In2O3:Si (Ia-3, 6.25% of In sites, [Si] = 1.9×10²¹ cm⁻³), neutral impurity under periodic boundary conditions, site surrounded by 6 O, site-symmetry group -3, cell held at the undoped r2SCAN lattice, without spin-orbit coupling by TASK on r2SCAN geometries (remark: the same calculation in HSE06 missed its lab check; another form is close in energy, and other methods may prefer it) => calculated change in the gap between the host-like VBM and CBM on doping -0.183 eV
TiN (Fm-3m), Cr on Ti's site at the coherent twin boundary through the cations on (111) by r2SCAN (remark: not checked against measurements) => segregation energy at the site closest to the fault plane (negative = bound) 0.763 eV, segregation energy at the lowest-energy site near the fault (negative = bound) -0.052 eV, change in fault energy per 1% of sites, estimated for a dilute random solid solution 12.4 mJ/m²